Crystal  Space group  Case  Method  Remark  Result
IrYGe  Pnma  (110) slab, film thickness 7.2 Å  optB88-vdW  -  theoretical bandgap energy 0.00 eV
BaTeS3  Pnma  (001) slab, film thickness 22.0 Å  r²SCAN  -  theoretical E_g^dir 2.333 eV
Pb2SeTe  Imma  -  r²SCAN  -  unit-cell parameter a 9.003 Å; b 12.73 Å; c lattice constant 8.997 Å
Hf2S3Te  -  sheet  BEEF-vdW  doubtful  CBM depth below vacuum 5.09 eV
CuInTe2  Pmn21  (100) surface, 11.0 Å film  HISS+SOC  doubtful: it includes the strain energy of another functional's geometry  γ_surf 0.29 J m-2
Al7SiP6As2  Imm2  distant dopant pair  r²SCAN  doubtful: the reference from which the result counts may be unsound  defect–defect interaction energy (negative if attractive) 0.057 eV
Pb3Se2Te  P-3m1  (10-10) slab, film thickness 11.4 Å  HSE12s  -  theoretical E_g^dir 1.268 eV
Hf3TaFe4  P4/mmm  neutral Hf-on-Fe antisite (14-fold site), 32-atom cell  GGA-PBEsol  doubtful  total spin magnetic moment of the cell 2.063 μB